Calculated properties

Hf4Fe2IrRh in No. 123; PET-OMat-S (machine-learned potential) (remark: without LO-TO splitting); highest optical phonon frequency at Γ 186 cm^-1
CoAg in No. 129; r2SCAN (remark: doubtful: it relaxed to a cell whose proportions differ from the given one's by over 8%; without LO-TO splitting); highest optical phonon frequency at Γ 273 cm^-1
KCd2BO3F2 in No. 155; PBEsol (remark: without LO-TO splitting); highest optical phonon frequency at Γ 1245 cm^-1
Hg5ZnS2Te4 in No. 156; SOGGA (remark: without LO-TO splitting); highest optical phonon frequency at Γ 297 cm^-1
Hf3V4N7 in C2/m; MACE-MPA-0 (machine-learned potential) (remark: without LO-TO splitting); highest optical phonon frequency at Γ 641 cm^-1
Cu3Pt9Al4 in Amm2; EAM (force field) (remark: doubtful: it relaxed to a cell whose proportions differ from the given one's by over 8%; without LO-TO splitting); highest optical phonon frequency at Γ 303 cm^-1
K2CdGeSe4 in No. 82; PET-MAD-S 1.6 (machine-learned potential) (remark: without LO-TO splitting); highest optical phonon frequency at Γ 268 cm^-1
La2TiN2Se2 in No. 139; PBEsol (remark: without LO-TO splitting); highest optical phonon frequency at Γ 452 cm^-1
ordered InP0.2As0.8 in No. 139; PET-OMat-S (machine-learned potential) (remark: without LO-TO splitting); highest optical phonon frequency at Γ 204 cm^-1
CdScPS in No. 160; PBEsol (remark: without LO-TO splitting); highest optical phonon frequency at Γ 338 cm^-1
MoCo2Ni in No. 139; EAM (force field) (remark: doubtful: it relaxed to a cell whose proportions differ from the given one's by over 8%; without LO-TO splitting); highest optical phonon frequency at Γ 283 cm^-1
Ti3Rh2Cu in P-3m1; MACE-MPA-0 (machine-learned potential) (remark: without LO-TO splitting); highest optical phonon frequency at Γ 231 cm^-1